{"compound": "marcasite-type FeP2", "space_group": "Pnnm", "method": "Boltzmann equation in r2SCAN", "isotropic average of the lattice thermal conductivity tensor at 300 K (Boltzmann transport, r2SCAN meta-GGA) [W/(m·K)]": 79.32, "r2SCAN anisotropy ratio (max/min) of the lattice thermal conductivity κ_L at 300 K": 1.2, "lowest directional κ_L at 300 K (r2SCAN) [W/(m·K)]": 73.66, "average relative linewidth ⟨Γ/ω⟩ at 300 K from the r2SCAN phonon Boltzmann equation [%]": 0.2}